Simulation summary

dissociative electron attachment to gas-phase IrF(NH2) forming NH2⁻ and IrF by CCSD(T)//ωB97X-D3(BJ) (remark: not checked against measurements; includes a large, rough spin-orbit shift; a ground state's spin is unsure) -> 0 K thermochemical limit for the reaction 3.11 eV
SiMe3F adsorbed on fluorinated monoclinic HfO2(-111), with 18.3 F per nm², coverage 0.76 per nm², intact by rev-vdW-DF2//r2SCAN+rVV10 (remark: not checked against measurements; the surface is metastable, as it has a lower form; a bond of the surface opens) -> adsorption energy (negative if bound) -0.90 eV